{"formula": "HfTiCu", "sg": "I4mm", "xc": "PET-OMat-S (machine-learned potential)", "remark": "without LO-TO splitting", "highest Γ-point phonon frequency [cm⁻¹]": 241}
{"formula": "BaReF6", "sg": "R-3m", "xc": "PBEsol", "remark": "without LO-TO splitting", "highest Γ-point phonon frequency [cm⁻¹]": 620}
{"formula": "TiV3", "sg": "P4/nmm", "xc": "MEAM (force field)", "remark": "without LO-TO splitting", "highest Γ-point phonon frequency [cm⁻¹]": 365}
{"formula": "PdNi4", "sg": "I4/mmm", "xc": "PET-OMat-S (machine-learned potential)", "remark": "without LO-TO splitting", "highest Γ-point phonon frequency [cm⁻¹]": 271}
{"formula": "Ba2TmCu3O6", "sg": "P4/mmm", "xc": "SevenNet-l3i5 (machine-learned potential)", "remark": "without LO-TO splitting", "highest Γ-point phonon frequency [cm⁻¹]": 617}
{"formula": "ordered SnSi1.5Ge0.5C2", "sg": "Imm2", "xc": "PBEsol", "remark": "without LO-TO splitting", "highest Γ-point phonon frequency [cm⁻¹]": 748}
{"formula": "Fr2WOCl5", "sg": "I4mm", "xc": "PBEsol", "remark": "without LO-TO splitting", "highest Γ-point phonon frequency [cm⁻¹]": 949}
{"formula": "RhNi3Si2", "sg": "Pmc21", "xc": "PBEsol", "remark": "without LO-TO splitting", "highest Γ-point phonon frequency [cm⁻¹]": 451}